Al4 As2 Mn1 P2 Se1 (#44), wavelength: 248 by HSE06 with independent particles, at long wavelengths → long-wavelength refractive index (HSE06-IPA) 2.65, static birefringence Δn (HSE06, IPA) 0.011
double perovskite Bi2FeCrO6, wavelength: 193 by HSE06 with independent particles, at long wavelengths → long-wavelength refractive index (HSE06-IPA) 2.41, static birefringence Δn (HSE06, IPA) 0.067
Co1 Fe2 P6 (#2), wavelength: 248 by HSE06 with independent particles, at long wavelengths → long-wavelength refractive index (HSE06-IPA) 3.83, static birefringence Δn (HSE06, IPA) 0.076
As3 Cu1 Ga4 Se2 (#119), wavelength: 248 by HSE06 with independent particles, at long wavelengths → long-wavelength refractive index (HSE06-IPA) 2.95, static birefringence Δn (HSE06, IPA) 0.023
Cs1 F6 Fe1 (#65), wavelength: 193 by HSE06 with independent particles, at long wavelengths → long-wavelength refractive index (HSE06-IPA) 1.70, static birefringence Δn (HSE06, IPA) 0.010
Ga1 Sb1 Se1 (#62), wavelength: 850 by HSE06 with independent particles, at long wavelengths → long-wavelength refractive index (HSE06-IPA) 3.23, static birefringence Δn (HSE06, IPA) 0.178
Ge1 Hf3 O16 Zr4 (#111), wavelength: 506 by HSE06 with independent particles, at long wavelengths → long-wavelength refractive index (HSE06-IPA) 2.06, static birefringence Δn (HSE06, IPA) 0.055
Cl1 Cu1 Pb4 Se4 (#156), wavelength: 248 by HSE06 with independent particles, at long wavelengths → long-wavelength refractive index (HSE06-IPA) 3.44, static birefringence Δn (HSE06, IPA) 0.113
Al5 Sb3 Si1 Te4 Zn3 (#6), wavelength: 248 by HSE06 with independent particles, at long wavelengths → long-wavelength refractive index (HSE06-IPA) 2.90, static birefringence Δn (HSE06, IPA) 0.015
AgMgF5 (C2/c), wavelength: 193 by HSE06 with independent particles, at long wavelengths → long-wavelength refractive index (HSE06-IPA) 1.66, static birefringence Δn (HSE06, IPA) 0.334
baddeleyite-type TaON, wavelength: 193 by HSE06 with independent particles, at long wavelengths → long-wavelength refractive index (HSE06-IPA) 2.58, static birefringence Δn (HSE06, IPA) 0.176
F6 Mo1 Tl3 (#87), wavelength: 193 by HSE06 with independent particles, at long wavelengths → long-wavelength refractive index (HSE06-IPA) 1.80, static birefringence Δn (HSE06, IPA) 0.010
rhombohedral FeF3, wavelength: 193 by HSE06 with independent particles, at long wavelengths → long-wavelength refractive index (HSE06-IPA) 1.55, static birefringence Δn (HSE06, IPA) 0.005 [expt.: refractive index = 1.54 (rhombohedral, single crystal, at 525 nm)]
Ge1 Se1 (#186), wavelength: 248 by HSE06 with independent particles, at long wavelengths → long-wavelength refractive index (HSE06-IPA) 2.42, static birefringence Δn (HSE06, IPA) 0.464 [expt.: Ge1 Se1 (Pnma): refractive index = 4.25 (at 589 nm)]
Tc1 Te1 V1 (#216), wavelength: 589 by HSE06 with independent particles, at long wavelengths → long-wavelength refractive index (HSE06-IPA) 4.62, static birefringence Δn (HSE06, IPA) 0.000
Lu1 O6 Sb3 (#7), wavelength: 193 by HSE06 with independent particles, at long wavelengths → long-wavelength refractive index (HSE06-IPA) 2.19, static birefringence Δn (HSE06, IPA) 0.113
Cu4 Hf1 Mg2 O8 Ti1 (#5), wavelength: 589 by HSE06 with independent particles, at long wavelengths → long-wavelength refractive index (HSE06-IPA) 2.13, static birefringence Δn (HSE06, IPA) 0.132
O2 Pd1 (#62), wavelength: 248 by HSE06 with independent particles, at long wavelengths → long-wavelength refractive index (HSE06-IPA) 2.94, static birefringence Δn (HSE06, IPA) 0.403
Bi3 Lu1 O6 (#14), wavelength: 193 by HSE06 with independent particles, at long wavelengths → long-wavelength refractive index (HSE06-IPA) 2.32, static birefringence Δn (HSE06, IPA) 0.038
KNiF5 (P212121), wavelength: 193 by HSE06 with independent particles, at long wavelengths → long-wavelength refractive index (HSE06-IPA) 1.70, static birefringence Δn (HSE06, IPA) 0.013
Ga4 Ge1 Si1 Te2 (#121), wavelength: 248 by HSE06 with independent particles, at long wavelengths → long-wavelength refractive index (HSE06-IPA) 3.32, static birefringence Δn (HSE06, IPA) 0.014
Mg1 O7 Pd3 (#148), wavelength: 193 by HSE06 with independent particles, at long wavelengths → long-wavelength refractive index (HSE06-IPA) 2.51, static birefringence Δn (HSE06, IPA) 0.394
Ag1 Bi1 S2 (#152), wavelength: 248 by HSE06 with independent particles, at long wavelengths → long-wavelength refractive index (HSE06-IPA) 3.22, static birefringence Δn (HSE06, IPA) 0.133
As1 Br1 I6 Mg2 (#2), wavelength: 589 by HSE06 with independent particles, at long wavelengths → long-wavelength refractive index (HSE06-IPA) 2.19, static birefringence Δn (HSE06, IPA) 0.142